Calculations on SrLuReH6 (F-43m) with DD-r²SCANH with spin-orbit coupling yield an excess of the least direct gap over the band gap by DD-r2SCANH of 0.00 eV.

Calculations on NaSnP (R3m) with DD-r²SCANH with spin-orbit coupling yield an excess of the least direct gap over the band gap by DD-r2SCANH of 1.01 eV.

With DD-r²SCANH, we obtain for NH4NO2 (Imm2) an excess of the least direct gap over the band gap by DD-r2SCANH of 0.15 eV.

With DD-r²SCANH, we obtain for sodium tetrafluoroborate (I-42m) an excess of the least direct gap over the band gap by DD-r2SCANH of 0.57 eV.

Calculations on lanthanum diselenide (P2_1/c) with DD-r²SCANH with spin-orbit coupling yield an excess of the least direct gap over the band gap by DD-r2SCANH of 0.55 eV.

With DD-r²SCANH with spin-orbit coupling, we obtain for ordered Na0.5Li1.5ZnCl4 (P2_1/m) an excess of the least direct gap over the band gap by DD-r2SCANH of 0.00 eV.

With DD-r²SCANH with spin-orbit coupling, we obtain for lead metastannate (R3c) an excess of the least direct gap over the band gap by DD-r2SCANH of 0.81 eV.

With DD-r²SCANH with spin-orbit coupling, we obtain for FrHBr2 (C2/m) an excess of the least direct gap over the band gap by DD-r2SCANH of 0.00 eV.

With DD-r²SCANH with spin-orbit coupling, we obtain for LiAsH2 (C2) an excess of the least direct gap over the band gap by DD-r2SCANH of 0.60 eV.

With DD-r²SCANH with spin-orbit coupling, we obtain for CaWN3 (P1) an excess of the least direct gap over the band gap by DD-r2SCANH of 0.20 eV.

With DD-r²SCANH with spin-orbit coupling, we obtain for CsHICl (Pbcm) an excess of the least direct gap over the band gap by DD-r2SCANH of 0.00 eV.

Calculations on CuPN2 (R-3m) with DD-r²SCANH with spin-orbit coupling yield an excess of the least direct gap over the band gap by DD-r2SCANH of 0.35 eV.

With DD-r²SCANH with spin-orbit coupling, we obtain for Ba2TiO4 (Fmm2) an excess of the least direct gap over the band gap by DD-r2SCANH of 0.14 eV.

Calculations on germanium monosulfide (P2_13) with DD-r²SCANH with spin-orbit coupling yield an excess of the least direct gap over the band gap by DD-r2SCANH of 0.00 eV.

With DD-r²SCANH with spin-orbit coupling, we obtain for Ac3AlO6 (Cmc2_1) an excess of the least direct gap over the band gap by DD-r2SCANH of 0.00 eV.

Calculations on As2TeS2 (P21/c) with DD-r²SCANH with spin-orbit coupling yield an excess of the least direct gap over the band gap by DD-r2SCANH of 0.02 eV.

Calculations on NaI2O4F3 (C2/m) with DD-r²SCANH with spin-orbit coupling yield an excess of the least direct gap over the band gap by DD-r2SCANH of 0.13 eV.

With DD-r²SCANH with spin-orbit coupling, we obtain for LiLuS2 (R-3m) an excess of the least direct gap over the band gap by DD-r2SCANH of 1.25 eV.

Calculations on LaSnI5 (Cmcm) with DD-r²SCANH with spin-orbit coupling yield an excess of the least direct gap over the band gap by DD-r2SCANH of 0.58 eV.

Calculations on Ca2CrN3 (P-1) with DD-r²SCANH yield an excess of the least direct gap over the band gap by DD-r2SCANH of 0.09 eV.

With DD-r²SCANH with spin-orbit coupling, we obtain for strontium gallium tantalate (I4/m) an excess of the least direct gap over the band gap by DD-r2SCANH of 0.00 eV.

Calculations on NaLiSiO3 (Cc) with DD-r²SCANH yield an excess of the least direct gap over the band gap by DD-r2SCANH of 0.23 eV.

With DD-r²SCANH, we obtain for K2TiCl6 (I4/m) an excess of the least direct gap over the band gap by DD-r2SCANH of 0.01 eV.

With DD-r²SCANH with spin-orbit coupling, we obtain for demicheleite-(Cl) (BiSCl) (Pnma) an excess of the least direct gap over the band gap by DD-r2SCANH of 0.09 eV.